DFT results

[r²SCAN] Ru (space group Fm-3m), (110) surface plane, 16.1 Å slab model cut between planes separated by 1.34 Å, positions optimized in a (1×1) cell, ruthenium site 1.12 Å deeper than the outermost atom: atomic displacement along the outward surface normal from the bulk-truncated position = 0.07 Å, magnitude of the lateral shift from the unrelaxed bulk position = 0.00 Å, Bader effective charge Q = 0.00 e, d_min(Ru-Ru) = 2.572 Å
[r²SCAN] PbTe (space group Fm-3m), (110) surface, 16.2 Å slab, relaxed in the 1×1 cell, cut between atomic planes 2.31 Å apart, with Pb and Te outermost on both sides, on one of the slab's two faces, for the outermost Pb atom: atomic displacement along the outward surface normal from the bulk-truncated position = 0.56 Å, magnitude of the lateral shift from the unrelaxed bulk position = 2.42 Å, Bader effective charge Q = 0.66 e, nearest Pb–Te separation = 3.053 Å
[GGA-PBEsol] CoSi2, close-packed B-type step (triangular microfacet) on the (111) surface, fluorite structure, unreconstructed, terrace ending in a whole Si-Co-Si layer, one layer high, from the vicinal (553) surface with terraces 14.1 Å wide, second lowest-energy edge termination in PBEsol at midway chemical potentials, whose least coordinated atom is Si with 4 neighbours, with 1 more Si atom per period than the crystal and its terraces would have, mean over the Si atoms with 6 neighbours within 2.76 Å: outward displacement from the bulk position normal to the vicinal surface = -0.12 Å, average bond length change relative to bulk = -1.8 %
[GGA-PBEsol] RuAl (space group Pm-3m), step along [001] on the (110) surface, unreconstructed, one layer high, from the vicinal (430) surface with terraces 14.7 Å wide, second lowest-energy edge termination in PBEsol at midway chemical potentials, whose least coordinated atom is Ru with 8 neighbours, with 0.5 fewer Al atoms per period than the crystal and its terraces would have, for the Ru atom with 8 neighbours within 3.09 Å: outward displacement from the bulk position normal to the vicinal surface = -0.23 Å, average bond length change relative to bulk = -2.2 %, occupied d-band center relative to the Fermi level = -1.85 eV
[GGA-PBEsol] WSi2, step edge parallel to [1-10] between (110) terraces, C11b structure, unreconstructed, one layer high, from the vicinal (2 2 -1) surface with terraces 15.6 Å wide, second lowest-energy edge termination in PBEsol at midway chemical potentials, whose least coordinated atom is Si with 5 neighbours, stoichiometric, mean over the Si atoms with 8 neighbours within 3.13 Å: outward displacement from the bulk position normal to the vicinal surface = 0.02 Å, average bond length change relative to bulk = 0.1 %
[GGA-PBEsol] NiAl (space group Pm-3m), step along [1-10] on the (110) surface, unreconstructed, one layer high, from the vicinal (3 3 -1) surface with terraces 8.6 Å wide, second lowest-energy edge termination in PBEsol at midway chemical potentials, whose least coordinated atom is Ni with 7 neighbours, with 0.5 fewer Al atoms per period than the crystal and its terraces would have, for the Al atom with 9 neighbours within 2.98 Å: outward displacement from the bulk position normal to the vicinal surface = 0.01 Å, average bond length change relative to bulk = -0.1 %
[GGA-PBEsol] Ir (space group Fm-3m), non-close-packed step running along [11-2] on the (111) surface, unreconstructed monolayer-high step modeled by a (132) vicinal slab with 5.4 Å terraces, at the Ir site having 6 neighbors within a radius of 3.25 Å: outward displacement from the bulk position normal to the vicinal surface = -0.19 Å, average bond length change relative to bulk = -3.4 %, occupied d-band center relative to the Fermi level = -2.78 eV
[GGA-PBEsol] TiN (space group Fm-3m), type A step edge (close-packed, square-microfaceted) on the nitrogen-terminated (111) face, unreconstructed monolayer-high step on vicinal (335) with 9.5 Å wide terraces, second most favorable edge termination in PBEsol at the midpoint of the chemical potential range, 3-fold Ti as its least coordinated atom, N-deficient by 1.3 atoms per step repeat compared with bulk plus terraces, at the 5-fold coordinated N atom with a 2.53 Å bond cutoff: outward displacement from the bulk position normal to the vicinal surface = 0.00 Å, average bond length change relative to bulk = -1.9 %
[r²SCAN] Mo (space group Im-3m), (211) surface plane, 15.4 Å slab model cut between planes separated by 1.29 Å, positions optimized in a (1×1) cell, molybdenum site 1.07 Å deeper than the outermost atom: atomic displacement along the outward surface normal from the bulk-truncated position = 0.03 Å, magnitude of the lateral shift from the unrelaxed bulk position = 0.04 Å, Bader effective charge Q = 0.04 e, d_min(Mo-Mo) = 2.639 Å
[r²SCAN] MoSi2 (space group I4/mmm), (111) surface plane, C11b-type, slab thickness 16.3 Å, 1×1 surface cell, atoms relaxed, interplanar spacing at the cut 0.37 Å, Si termination on both faces, outermost Si site: atomic displacement along the outward surface normal from the bulk-truncated position = 0.09 Å, magnitude of the lateral shift from the unrelaxed bulk position = 0.30 Å, Bader effective charge Q = -0.14 e, d_min(Si-Si) = 2.374 Å
[GGA-PBEsol] NiSi2, open step along [11-2] on the (111) surface, fluorite structure, unreconstructed, terrace ending in a whole Si-Ni-Si layer, one layer high, from the vicinal (021) surface with terraces 3.8 Å wide, second lowest-energy edge termination in PBEsol at midway chemical potentials, whose least coordinated atom is Ni with 4 neighbours, with 1 fewer Si atom per period than the crystal and its terraces would have, for the Ni atom with 4 neighbours within 2.80 Å: outward displacement from the bulk position normal to the vicinal surface = -0.24 Å, average bond length change relative to bulk = -4.6 %, occupied d-band center relative to the Fermi level = -2.23 eV
[r²SCAN] ZrC (space group Fm-3m), (110) surface, 16.7 Å slab, relaxed in the 1×1 cell, cut between atomic planes 1.67 Å apart, with Zr and C outermost on both sides, for the outermost C atom: atomic displacement along the outward surface normal from the bulk-truncated position = -0.09 Å, magnitude of the lateral shift from the unrelaxed bulk position = 0.00 Å, Bader effective charge Q = -1.73 e, nearest C–Zr separation = 2.266 Å
[GGA-PBEsol] Ta (space group Im-3m), step along [001] on the (110) surface, unreconstructed, one layer high, from the vicinal (210) surface with terraces 7.0 Å wide, for the Ta atom with 10 neighbours within 3.41 Å: outward displacement from the bulk position normal to the vicinal surface = -0.04 Å, average bond length change relative to bulk = -1.4 %, occupied d-band center relative to the Fermi level = -1.63 eV
[GGA-PBEsol] Cu (space group Fm-3m), kink in the step along [011] on the (100) surface, unreconstructed, from the vicinal (29 -5 3) surface with kinks 10.1 Å apart and terraces 9.1 Å wide, mean over the Cu atoms with 7 neighbours within 3.03 Å: outward displacement from the bulk position normal to the vicinal surface = -0.12 Å, average bond length change relative to bulk = -1.9 %, occupied d-band center relative to the Fermi level = -2.40 eV
[r²SCAN] ZrN (space group Fm-3m), (100) surface plane, 16.1 Å thick slab, relaxed (1×1) surface cell, cleaved between planes 2.29 Å apart, both surfaces terminated by Zr and N, topmost N atom: atomic displacement along the outward surface normal from the bulk-truncated position = 0.04 Å, magnitude of the lateral shift from the unrelaxed bulk position = 0.00 Å, Bader effective charge Q = -1.91 e, nearest N–Zr separation = 2.299 Å
[r²SCAN] MgO (space group Fm-3m), (100) surface, 16.8 Å slab, relaxed in the 1×1 cell, cut between atomic planes 2.10 Å apart, with Mg and O outermost on both sides, for the O atom 2.13 Å below the outermost atom: atomic displacement along the outward surface normal from the bulk-truncated position = 0.00 Å, magnitude of the lateral shift from the unrelaxed bulk position = 0.00 Å, Bader effective charge Q = -1.67 e, nearest O–Mg separation = 2.08 Å
[GGA-PBEsol] Ag (space group Fm-3m), step kink (step edge ∥ [011]) on the (100) surface, unreconstructed kinked (29 -5 3) surface with 10.4 Å terraces and a kink every 11.5 Å, mean over Ag sites with CN = 7 (r_cut = 3.44 Å): outward displacement from the bulk position normal to the vicinal surface = -0.12 Å, average bond length change relative to bulk = -1.7 %, occupied d-band center relative to the Fermi level = -4.04 eV
[r²SCAN] MgF2 (space group P42/mnm), (100) surface plane, rutile form, slab 18.4 Å thick, relaxed with (1×1) periodicity, cleavage between atomic layers separated by 0.49 Å, top and bottom terminated by F, for the fluorine lying 1.81 Å deeper than the outermost atom: atomic displacement along the outward surface normal from the bulk-truncated position = 0.08 Å, magnitude of the lateral shift from the unrelaxed bulk position = 0.10 Å, Bader effective charge Q = -0.87 e, nearest F–Mg separation = 1.963 Å
[GGA-PBEsol] W (space group Im-3m), step edge parallel to [1-10] between (110) terraces, unreconstructed monolayer-high step modeled by a (5 5 -2) vicinal slab with 7.9 Å terraces, at the W site having 9 neighbors within a radius of 3.28 Å: outward displacement from the bulk position normal to the vicinal surface = -0.15 Å, average bond length change relative to bulk = -2.2 %, occupied d-band center relative to the Fermi level = -2.48 eV
[GGA-PBEsol] Al3Sc, A-type step on the (111) surface, L12 structure, unreconstructed, one layer high, from the vicinal (223) surface with terraces 11.6 Å wide, lowest-energy edge termination in PBEsol at midway chemical potentials, whose least coordinated atom is Sc with 7 neighbours, with 0.33 more Sc atoms per period than the crystal and its terraces would have, for the Al atom with 10 neighbours within 3.46 Å: outward displacement from the bulk position normal to the vicinal surface = 0.11 Å, average bond length change relative to bulk = 0.7 %
[r²SCAN] GaN (space group P63mc), (10-10) surface plane, outermost N atom of a 19.3 Å wurtzite slab, cleaved across a 1.84 Å interplanar gap to expose Ga and N on each face and relaxed with 1×1 periodicity: atomic displacement along the outward surface normal from the bulk-truncated position = -0.03 Å, magnitude of the lateral shift from the unrelaxed bulk position = 0.01 Å, Bader effective charge Q = -1.55 e, nearest N–Ga separation = 1.812 Å
[r²SCAN] SiC (space group P63mc), (10-11) surface plane, 4H polytype, 15.5 Å slab, relaxed in the 1×1 cell, cut between atomic planes 0.48 Å apart, with Si outermost on one side and C on the other, on the side cut with C outermost, for the Si atom 0.90 Å below the outermost atom (remark: may depend on the slab's thickness): atomic displacement along the outward surface normal from the bulk-truncated position = 0.07 Å, magnitude of the lateral shift from the unrelaxed bulk position = 0.14 Å, Bader effective charge Q = 2.71 e, nearest Si–C separation = 1.833 Å, atomic moment μat = 0.02 μB
[r²SCAN] CoAl (space group Pm-3m), (111) surface, 16.3 Å slab, relaxed in the 1×1 cell, cut between atomic planes 0.81 Å apart, with Al outermost on one side and Co on the other, on the side cut with Co outermost, for the Co atom 1.45 Å below the outermost atom (remark: r2SCAN probably overstates the clean faces' magnetism): atomic displacement along the outward surface normal from the bulk-truncated position = 0.07 Å, magnitude of the lateral shift from the unrelaxed bulk position = 0.00 Å, Bader effective charge Q = -1.58 e, nearest Co–Al separation = 2.429 Å, atomic moment μat = 0.64 μB
[r²SCAN] Al (space group Fm-3m), (210) surface, 16.1 Å slab, relaxed in the 1×1 cell, cut between atomic planes 0.89 Å apart, for the Al atom 0.69 Å below the outermost atom: atomic displacement along the outward surface normal from the bulk-truncated position = 0.10 Å, magnitude of the lateral shift from the unrelaxed bulk position = 0.03 Å, Bader effective charge Q = 0.16 e, d_min(Al-Al) = 2.755 Å
[GGA-PBEsol] Rh (space group Fm-3m), kink in the close-packed type-B ledge, whose riser is a triangular microfacet, on the (111) surface, non-reconstructed (9 11 5) vicinal model, 6.7 Å between kinks, 7.7 Å terraces, Rh site with CN = 10 for r_cut = 3.20 Å: outward displacement from the bulk position normal to the vicinal surface = 0.02 Å, average bond length change relative to bulk = -0.2 %, occupied d-band center relative to the Fermi level = -2.73 eV
[GGA-PBEsol] Co (space group P63/mmc), non-close-packed step running along [1-100] on the (0001) surface, vicinal (11-24), 2.5 Å terraces, step height 1 ML, no reconstruction, avg. of 2 alternating steps, avg. over Co sites with CN = 11 for r_cut = 2.92 Å: outward displacement from the bulk position normal to the vicinal surface = 0.06 Å, average bond length change relative to bulk = -0.3 %, occupied d-band center relative to the Fermi level = -2.23 eV, atomic moment μat = 1.62 μB
[r²SCAN] Pd2Al3 (space group P-3m1), (0001) surface plane, D513 structure, 15.5 Å slab, relaxed in the 1×1 cell, cut between atomic planes 1.50 Å apart, with Al outermost on both sides, for the Pd atom 0.87 Å below the outermost atom: atomic displacement along the outward surface normal from the bulk-truncated position = 0.05 Å, magnitude of the lateral shift from the unrelaxed bulk position = 0.00 Å, Bader effective charge Q = -2.32 e, nearest Pd–Al separation = 2.551 Å